Computed values

1. SSe₂TeW₂ (#8), two-dimensional crystal, 1-layer slab: HSE06@PBE calculated band gap Eg 1.9 eV
2. VTiMo2N4 (P-3m1): DFT-PBEsol lattice constant a 2.817 Å, c lattice constant 10.93 Å
3. zinc-blende Si₀.₅Ge₀.₅ (#216): DFT-r2SCAN B0 85 GPa
4. ordered Ge₀.₂Si₀.₈ (#160), neutral silicon monovacancy (VSi) (site 1 of 8), supercell size: 40 atoms, chemical potential limit: Si-rich: DFT-PBE (remark: doubtful: it includes the strain energy of another functional's geometry) formation enthalpy 2.9 eV